Crystal  System  Method  Minimum Hf–O_carboxyl bond distance [Å]  Largest distance from Hf to a coordinated carboxyl O atom [Å]  Length of the bond between Hf and the ring N of the ligand [Å]  Shortest Hf–OH bond length [Å]  Hf–OH bond length (max) [Å]  Hf–O<sub>w</sub> bond distance [Å]
[Hf(C<sub>7</sub>H<sub>3</sub>NO<sub>4</sub>)(OH)<sub>2</sub>(H<sub>2</sub>O)<sub>2</sub>] (solvent: water)  pentagonal bipyramidal, singlet, ligand bound by 2 carboxyl O and 1 ring N; ligand, in any protonation state: dipicolinate  B3LYP-D4/C-PCM with no outer waters  2.191  2.227  2.338  1.988  2.041  2.290